DFT results

According to DFT (r2SCAN), orthorhombic ordered Mg1.5Zn0.5Sn (Ibam, #72) has an abs. cross section per particle volume (small sphere in water, 400–700 nm) of 6.2 μm²/μm³ and an abs. cross section per particle volume (small sphere in water, 700–1350 nm) of 4.5 μm²/μm³.